Simulation summary

CH2N(a) → HCN(a) + H(a) on RuAl(110)-Al/Ru; RPBE//rev-vdW-DF2 (remark: not checked against measurements); reaction energy for separately adsorbed reactants and products: -0.22 eV